First-principles data

PET-MAD-S 1.6 (machine-learned potential) gives the (11-20) surface of GeSnSSe (R3m) (8.0 Å film) a surface energy per unit area of 0.30 J m-2.
PBE+D3 predicts that the (110) surface of chalcopyrite MgSnAs2 (I-42d) (8.6 Å film) (remark: doubtful: it includes the strain energy of another functional's geometry) has a surface energy per unit area of 0.73 J m-2.
DFT (r2SCAN) gives the (100) surface of PdNiGeSi (Pmn21) (5.0 Å film) a surface energy per unit area of 1.33 J m-2.
LAK gives the (101) surface of Bi2O2Se (I4/mmm) (11.2 Å film) (remark: doubtful: it includes the strain energy of another functional's geometry) a surface energy per unit area of 0.41 J m-2.
DFT (PBE) gives a (100)-oriented AlGa2PAs2 surface (Imm2) (8.0 Å film) a surface energy per unit area of 0.66 J m-2.
DFT (PBEsol) predicts that a (100)-oriented Ga4AlAs5 surface (I-4) (18.0 Å film) has a surface energy per unit area of 1.00 J m-2.
DFT (PBEsol) predicts that the (001) surface of LuNbO4 (P2/c) (5.2 Å film) has a surface energy per unit area of 0.96 J m-2.
DFT (PBE) gives a (001)-oriented Cu2NiSn surface (Cmcm) (4.3 Å film) a surface energy per unit area of 0.97 J m-2.
rSCAN gives a (010)-oriented Si2GeN4 surface (P2_1/m) (7.5 Å film) (remark: doubtful: it includes the strain energy of another functional's geometry) a surface energy per unit area of 2.71 J m-2.
MACE-MPA-0 (machine-learned potential) gives a (11-20)-oriented Ga2PAs surface (P3m1) (3.9 Å film) a surface energy per unit area of 0.56 J m-2.
DFT (PBEsol) predicts that a (001)-oriented Zr3CN2 surface (I4/mmm) (20.8 Å film) has a surface energy per unit area of 1.38 J m-2.
DFT (PBE) gives a (110)-oriented TaWMo surface (I4mm) (6.7 Å film) (remark: doubtful: it includes the strain energy of another functional's geometry) a surface energy per unit area of 3.21 J m-2.
SevenNet-l3i5 (machine-learned potential) predicts that the (11-20) surface of BaSrNF (R3m) (7.7 Å film) has a surface energy per unit area of 0.56 J m-2.
r2SCAN+SOC predicts that a (110)-oriented rock-salt thorium monosulfide surface (10.0 Å film) (remark: doubtful: it includes the strain energy of another functional's geometry) has a surface energy per unit area of 1.31 J m-2.
DFT (r2SCAN) gives a (001)-oriented orthorhombic sodium fluoroborate surface (6.9 Å film) a surface energy per unit area of 0.19 J m-2.
PET-OMAD-S (machine-learned potential) predicts that the (100) surface of TiTa2W3 (P2/m) (11.2 Å film) has a surface energy per unit area of 3.23 J m-2.